Calculated properties

Compound, Symmetry, System, Method, Calculated gap between filled and empty levels [eV]
tetragonal La2BiSbTe2, P-4m2, "neutral Bi_Te center, supercell size: 24 atoms", HSE06, 0.000